Within PET-OMat-S (machine-learned potential), the (100) face of Mn4RhCo3 (space group No. 139) (film 6.1 angstroms in thickness) is found to have a surface energy σ of 2.3 J m-2.
The (110) face of TiVMoCo (space group No. 216) (film 10.5 angstroms in thickness) was studied in HISS (remark: doubtful: it includes the strain energy of another functional's geometry), where its surface energy σ equals 3.1 J m-2.
The (001) surface of Ni2Al5 (space group C2/c) (9.9 Å film) was studied in r2SCAN meta-GGA (remark: doubtful: it includes the strain energy of another functional's geometry), where its surface energy σ equals 1.7 J m-2.
Within GGA-PBEsol, the (11-20) face of RbIrTe2 (space group No. 166) (film 8.2 angstroms in thickness) is found to have a surface energy σ of 0.6 J m-2.
The (10-10) surface of Ti2Ge (space group P-62m) (11.9 Å film) was studied in r2SCAN+SOC (remark: doubtful: it includes the strain energy of another functional's geometry), where its surface energy σ equals 2.3 J m-2.
The (100) surface of SrRh2SiAs (space group I4mm) (4.1 Å film) was studied in SevenNet-0 (machine-learned potential), where its surface energy σ equals 1.0 J m-2.
Within HSEsol, the (001) face of WRh3 (space group No. 59) (film 14.2 angstroms in thickness) (remark: doubtful: it includes the strain energy of another functional's geometry) is found to have a surface energy σ of 2.9 J m-2.
Within DFT-LDA, the (101) face of Ti2Cr (space group No. 139) (film 14.5 angstroms in thickness) (remark: doubtful: it includes the strain energy of another functional's geometry) is found to have a surface energy σ of 2.7 J m-2.